{"compound": "cubic Ca6Mg7Pt16 intermetallic", "space_group": "Fm-3m, no. 225", "method": "r2SCAN", "computed band-gap energy [eV]": 0.00}
{"compound": "orthorhombic WNaCsOF6", "space_group": "Cmc2_1, no. 36", "method": "HSE06", "computed band-gap energy [eV]": 6.94}